DFT results

1. AlInSc2 (Fm-3m, cubic): AM05 second-order elastic constant C44 76.17 GPa, isotropic Poisson ratio (VRH) 0.325
2. AlAsNi (F-43m, cubic): PET-OMat-S (machine-learned potential) (remark: without LO-TO splitting) maximum zone-center phonon frequency (no LO-TO splitting) 262 1/cm
3. BCRh6Y2 (Fm-3m, cubic): DFT (PBEsol) incompressibility 211 GPa
4. Al2H2Sr (P-3m1, trigonal), with the lattice vectors of SrGa2H2: DFT (PBEsol) mean nearest-neighbour distance 1.884 Å, avg. 1NN shell distance (Al site) 1.720 Å
5. HMgPRa (P3m1, trigonal), ε_biax = +0.5% in the (0001) plane: r2SCAN+D3(BJ) (remark: without LO-TO splitting) maximum zone-center phonon frequency (no LO-TO splitting) 1032 1/cm
6. Hf3Ti3Mo2Ga4 (C2/m): vdW-DF2 (remark: doubtful: it includes the strain energy of another functional's geometry) E_form -0.21 eV/atom
7. Pt2Ta (Immm, orthorhombic): TM near-Fermi-level density of states (DOS, window half-width ≈ 0.2 eV) 0.512 states/eV per atom, average band velocity magnitude at E_F 6.162 10⁵ m/s, unscreened plasma energy averaged over polarisation directions 6.032 eV, ρ_0λ averaged over transport directions 9.314 10⁻¹⁶ Ω m²
8. HfMo2Ta (Fm-3m, cubic): DFT (PBEsol) electron-phonon resistivity at 300 K 10.7 μΩ cm
9. CaPdAg4 (F-43m): DFT (PBEsol) incompressibility 95 GPa
10. Mg2Zn3HgO6 (C2): DFT (PBEsol) electron effective mass m* 0.20 m₀
11. MnNbPt2 (I4/mmm, tetragonal): r2SCAN meta-GGA (remark: not the ground state) crystal density 14.54 g/cm³, mean nearest-neighbour distance 2.787 Å, cell length a 3.942 Å, c 7.910 Å, ⟨d⟩ from the Nb site to its 12 NNs 2.790 Å
12. CaNa2SSiTe3 (Cm, monoclinic): GW (G0W0 from r2SCAN) theoretical band-gap energy 2.40 eV